Relaxed structures from a DFT study of SiH2I2 adsorbed on bare rutile TiO2(110)

They can include metastable forms and reference structures, such as a clean host or a free molecule. Learned potentials proposed many of the starting structures, and made any amorphous part.

A slab (H14I2O78SiTi36), relaxed in r2SCAN+rVV10 with the first 54 atoms held:
131
Lattice="10.9719 0 0 3.3121 10.4601 0 0 0 31" pbc="T T F"
H 0.693 0.504 5
H 3.074 2.247 5
H 5.455 3.991 5
H 7.835 5.734 5
H 10.216 7.477 5
H 12.597 9.221 5
H 6.201 1.511 5.433
O 2.484 1.582 5.391
O 4.865 3.325 5.391
H 8.581 3.255 5.433
H 10.962 4.998 5.433
O 7.245 5.068 5.391
H 2.371 6.741 5.433
O 9.626 6.812 5.391
H 4.751 8.485 5.433
O 12.007 8.555 5.391
H 7.132 10.228 5.433
O 3.415 10.299 5.391
O 6.676 0.872 6.001
O 9.057 2.615 6.001
O 11.438 4.358 6.001
O 2.846 6.102 6.001
O 5.227 7.845 6.001
O 7.608 9.588 6.001
Ti 0 0 7.27
Ti 5.486 0 7.27
O 9.032 0.152 7.27
O 4.321 1.591 7.27
Ti 2.381 1.743 7.27
Ti 7.867 1.743 7.27
O 11.413 1.895 7.27
O 6.701 3.335 7.27
Ti 4.761 3.487 7.27
Ti 10.247 3.487 7.27
O 2.821 3.639 7.27
O 9.082 5.078 7.27
Ti 1.656 5.23 7.27
Ti 7.142 5.23 7.27
O 5.202 5.382 7.27
O 11.463 6.821 7.27
Ti 4.037 6.973 7.27
Ti 9.523 6.973 7.27
O 7.583 7.125 7.27
O 2.871 8.565 7.27
Ti 6.417 8.717 7.27
Ti 11.903 8.717 7.27
O 9.963 8.869 7.27
O 5.252 10.308 7.27
O 6.676 0.872 8.538
O 9.057 2.615 8.538
O 11.438 4.358 8.538
O 2.846 6.102 8.538
O 5.227 7.845 8.538
O 7.608 9.588 8.538
O 2.414 1.748 9.297
O 4.777 3.482 9.316
O 7.143 5.211 9.298
O 9.549 6.97 9.295
O 11.923 8.705 9.311
O 3.324 10.446 9.295
Ti 1.246 0.873 10.404
Ti 8.331 6.063 10.404
O 8.643 0.701 10.543
O 11.014 2.443 10.535
O 9.497 4.508 10.54
O 7.192 7.678 10.536
Ti 10.748 7.822 10.491
O 9.568 9.413 10.543
Ti 13.122 9.561 10.49
O 5.681 9.749 10.54
O 4.74 1.017 10.555
Ti 3.649 2.643 10.571
Ti 9.08 2.602 10.582
O 7.133 2.77 10.555
O 2.416 4.19 10.563
Ti 5.921 4.301 10.57
O 4.809 5.943 10.563
O 11.878 6.258 10.563
O 3.293 8.007 10.563
Ti 7.627 9.575 10.582
Ti 6.699 0.854 10.674
Ti 11.459 4.34 10.682
Ti 2.87 6.086 10.68
Ti 5.253 7.828 10.682
O 2.375 1.729 11.829
O 7.171 5.241 11.83
O 9.529 6.952 11.825
O 3.344 10.457 11.824
O 4.776 3.481 11.851
O 11.917 8.711 11.856
O 6.693 0.861 12.522
O 9.076 2.606 12.51
O 11.431 4.341 12.536
O 2.855 6.101 12.53
O 5.256 7.854 12.536
O 7.622 9.576 12.511
Ti 2.397 1.744 13.618
Ti 7.149 5.224 13.618
Ti 9.537 6.952 13.609
Ti 3.341 10.449 13.609
Ti 11.903 8.732 13.7
Ti 7.977 1.816 13.831
Ti 8.708 10.385 13.832
O 9.077 0.137 13.874
O 4.312 1.593 13.892
O 6.715 3.352 13.891
O 2.839 3.588 13.914
O 5.258 5.359 13.915
O 11.438 6.848 13.932
O 2.865 8.605 13.932
O 9.977 8.83 13.876
O 11.458 1.851 13.952
Ti 4.776 3.482 14.048
Ti 10.299 3.502 14.015
O 9.068 5.103 13.953
Ti 1.674 5.239 13.998
Ti 4.035 6.968 13.999
O 7.623 7.078 13.952
Ti 6.399 8.681 14.015
O 5.245 10.338 13.953
O 9.053 2.587 15.041
O 7.647 9.592 15.041
O 6.724 0.821 15.131
O 11.461 4.359 15.085
O 2.855 6.103 15.072
O 5.231 7.833 15.085
Si 6.957 0.505 16.715
I 4.798 3.449 16.711
I 11.766 8.928 16.819
H 5.723 0.082 17.394
H 7.729 1.556 17.394

A slab (H14I2O78SiTi36), relaxed in r2SCAN+rVV10 with the first 54 atoms held:
131
Lattice="10.9719 0 0 3.3121 10.4601 0 0 0 31" pbc="T T F"
H 0.693 0.504 5
H 3.074 2.247 5
H 5.455 3.991 5
H 7.835 5.734 5
H 10.216 7.477 5
H 12.597 9.221 5
H 6.201 1.511 5.433
O 2.484 1.582 5.391
O 4.865 3.325 5.391
H 8.581 3.255 5.433
H 10.962 4.998 5.433
O 7.245 5.068 5.391
H 2.371 6.741 5.433
O 9.626 6.812 5.391
H 4.751 8.485 5.433
O 12.007 8.555 5.391
H 7.132 10.228 5.433
O 3.415 10.299 5.391
O 6.676 0.872 6.001
O 9.057 2.615 6.001
O 11.438 4.358 6.001
O 2.846 6.102 6.001
O 5.227 7.845 6.001
O 7.608 9.588 6.001
Ti 0 0 7.27
Ti 5.486 0 7.27
O 9.032 0.152 7.27
O 4.321 1.591 7.27
Ti 2.381 1.743 7.27
Ti 7.867 1.743 7.27
O 11.413 1.895 7.27
O 6.701 3.335 7.27
Ti 4.761 3.487 7.27
Ti 10.247 3.487 7.27
O 2.821 3.639 7.27
O 9.082 5.078 7.27
Ti 1.656 5.23 7.27
Ti 7.142 5.23 7.27
O 5.202 5.382 7.27
O 11.463 6.821 7.27
Ti 4.037 6.973 7.27
Ti 9.523 6.973 7.27
O 7.583 7.125 7.27
O 2.871 8.565 7.27
Ti 6.417 8.717 7.27
Ti 11.903 8.717 7.27
O 9.963 8.869 7.27
O 5.252 10.308 7.27
O 6.676 0.872 8.538
O 9.057 2.615 8.538
O 11.438 4.358 8.538
O 2.846 6.102 8.538
O 5.227 7.845 8.538
O 7.608 9.588 8.538
O 2.399 1.731 9.314
O 4.775 3.471 9.307
O 7.163 5.22 9.305
O 9.541 6.961 9.306
O 11.924 8.706 9.303
O 3.339 10.453 9.308
Ti 1.234 0.838 10.491
Ti 3.6 2.573 10.481
Ti 5.985 4.319 10.456
O 4.812 5.922 10.55
Ti 8.37 6.065 10.468
Ti 10.755 7.811 10.462
Ti 13.14 9.56 10.461
O 8.644 0.694 10.552
O 4.74 1.029 10.565
O 11.023 2.438 10.56
O 7.119 2.773 10.557
O 2.432 4.181 10.558
O 9.5 4.518 10.56
O 11.881 6.261 10.559
O 7.194 7.666 10.552
O 3.291 8.003 10.56
O 9.576 9.41 10.551
O 5.672 9.745 10.568
Ti 6.706 0.841 10.684
Ti 9.086 2.585 10.684
Ti 11.468 4.327 10.685
Ti 2.877 6.072 10.685
Ti 5.258 7.812 10.685
Ti 7.639 9.556 10.684
O 4.783 3.484 11.839
O 7.156 5.223 11.843
O 9.537 6.966 11.845
O 11.916 8.706 11.836
O 3.321 10.448 11.84
O 2.401 1.737 11.862
O 6.697 0.857 12.529
O 9.065 2.609 12.528
O 11.451 4.353 12.528
O 2.864 6.09 12.531
O 5.249 7.819 12.529
O 7.634 9.567 12.529
Ti 4.78 3.479 13.63
Ti 7.156 5.221 13.636
Ti 9.539 6.963 13.638
Ti 11.919 8.704 13.628
Ti 3.324 10.45 13.645
Ti 2.398 1.732 13.686
O 9.064 0.095 13.943
O 4.327 1.627 13.944
O 11.451 1.848 13.922
O 2.879 3.601 13.945
O 2.85 8.586 13.949
O 5.236 10.326 13.922
Ti 7.881 1.734 14.012
O 6.694 3.367 13.967
Ti 10.261 3.482 14.004
O 9.068 5.106 13.967
Ti 1.673 5.221 14.012
O 5.252 5.334 13.972
O 11.446 6.847 13.963
Ti 4.053 6.963 14.015
O 7.629 7.074 13.971
Ti 6.435 8.704 14.008
O 10.008 8.814 13.967
Ti 8.817 10.447 14.01
O 6.694 0.861 15.08
O 9.093 2.583 15.081
O 11.458 4.336 15.075
O 2.862 6.091 15.082
O 5.234 7.851 15.08
O 7.618 9.585 15.074
H 10.888 0.002 15.862
I 2.424 1.7 16.935
Si 0.314 0.489 17.204
H 10.268 1.41 17.736
I 3.852 8.985 18.588
